DFT results

- am-Al2O3 with a surface OH concentration of 7.2 per nm², surface Al atom (bonded to 4 O; 3.0 Å below the adsorbate-free surface's top heavy atom) beside reacted ZrCp(NMe2)3 (turned into C11H24N3Zr (with H from the slab, on O)), coverage 0.45 per nm²: PBEsol ΔSCF on r2SCAN+rVV10 geometries (remark: its lab check passed, but had no case like this; one small patch, and a learned potential made the glass; the surface is metastable, as it has a lower form; other products may be lower) core-level Al 2p3/2 binding-energy shift (relative to the substrate's own line) 0.22 eV